Simulation summary

hexagonal La₅CoPb₃ [P6₃/mcm] by r2SCAN -> partial DOS of La 5d states at EF per eV and La atom 0.47, partial DOS of La 4f states at EF per eV and La atom 0.063, partial DOS of Co 3d states at EF per eV and Co atom 0.48, partial DOS of Pb 6s states at EF per eV and Pb atom 0.007, partial DOS of Pb 6p states at EF per eV and Pb atom 0.28
LaMgPdGa2 [Imm2] by r2SCAN -> partial DOS of La 5d states at EF per eV and La atom 0.78, partial DOS of La 4f states at EF per eV and La atom 0.084, partial DOS of Pd 4d states at EF per eV and Pd atom 0.18, partial DOS of Ga 4s states at EF per eV and Ga atom 0.038, partial DOS of Ga 4p states at EF per eV and Ga atom 0.39
hexagonal Ba₂Mg₆Si₃ [P6̄2m] by r2SCAN -> partial DOS of Ba 5d states at EF per eV and Ba atom 0.74, partial DOS of Si 3p states at EF per eV and Si atom 0.42
ZnSe [Fm-3m] by r2SCAN -> partial DOS of Zn 3d states at EF per eV and Zn atom 0.020, partial DOS of Se 4p states at EF per eV and Se atom 0.39
monoclinic Ba₄EuPt₃O₁₂ [C2/m] by r2SCAN -> partial DOS of Ba 5d states at EF per eV and Ba atom 0.036, partial DOS of Eu 5d states at EF per eV and Eu atom 0.014, partial DOS of Eu 4f states at EF per eV and Eu atom 0.89, partial DOS of Pt 5d states at EF per eV and Pt atom 0.56, partial DOS of O 2p states at EF per eV and O atom 0.22
orthorhombic Y₃Ni [Pnma] by r2SCAN -> partial DOS of Y 4d states at EF per eV and Y atom 0.95, partial DOS of Ni 3d states at EF per eV and Ni atom 0.26
tetragonal BaCa₃Au₄ [P4/mmm] by r2SCAN -> partial DOS of Ba 5d states at EF per eV and Ba atom 1.10, partial DOS of Ca 3d states at EF per eV and Ca atom 0.59, partial DOS of Au 5d states at EF per eV and Au atom 0.052
orthorhombic Ca₆MgAu₂ [Immm] by r2SCAN -> partial DOS of Ca 3d states at EF per eV and Ca atom 0.64, partial DOS of Au 5d states at EF per eV and Au atom 0.035